Calculated properties

V_O + Cl near the interface of a-SiO2 on a-InGaZnO4 (model 2) (2.3 angstroms inside the InGaZnO4 (amorphous) from interface 1) was studied in r²SCAN (remark: one site in one model; the defect moves or rebonds away from this site; an unsure charge correction; a lower structure may be missing; not checked against measurements), where its reaction energy of passivation with Cl2 as the atomic reservoir, EF at midgap of amorphous InGaZnO4 (negative if exothermic) equals 0.12 eV and its passivation reaction energy with HCl as source and 1/2 H2 as by-product, EF at mid-gap of amorphous InGaZnO4 (negative if exothermic) equals 1.09 eV. an O vacancy–Cl complex near the amorphous Al2O3/bixbyite In2O3(001) interface (2.4 Å deep in bixbyite-phase In2O3, relative to interface 1) was studied in HISS (remark: one site in one model; not checked against measurements), where its passivation energy E_pass relative to Cl2 molecules at EF = E_VBM + Eg/2 of bixbyite In2O3 (< 0 if exothermic) equals -0.15 eV and its passivation reaction energy (negative if exothermic) from HCl, releasing 1/2 H2 (Fermi level at mid-gap of bixbyite In2O3) equals 0.87 eV. Within HSE06, a Ga dangling bond (backed by three As) with added Cl near the interface of Al2O3 on In0.5Ga0.5As(110) (0.8 Å into the In0.5Ga0.5As from interface 2, the lower (110) face of In0.5Ga0.5As against Al2O3) (remark: one site in one model; the site was built around H, so may be tight; a lower structure may be missing; the passivant also bonds to other atoms; includes a wider rearrangement of the stack; not checked against measurements) is found to have a passivation reaction energy Er (products minus reactants) using Cl2 molecules as the reference, with the Fermi level halfway between the In0.5Ga0.5As band edges of -2.44 eV and a passivation reaction energy (negative if exothermic) from HCl, releasing 1/2 H2 (Fermi level at mid-gap of In0.5Ga0.5As) of -1.46 eV.